{"compound": "Cs4BiAsSb4", "space_group": "Fmm2", "method": "HSE06", "calculated bandgap [eV]": 0.65}
{"compound": "Co2Pt2IrAl intermetallic", "space_group": "P4mm", "method": "HSE06", "calculated bandgap [eV]": 0.00}
{"compound": "ZrNiB4", "space_group": "Cmmm", "method": "HISS", "calculated bandgap [eV]": 0.00}
{"compound": "Mg2CdZnO4", "space_group": "P4mm", "system": "-4.5% biaxial strain in the (001) plane", "method": "HSE06", "calculated bandgap [eV]": 1.70}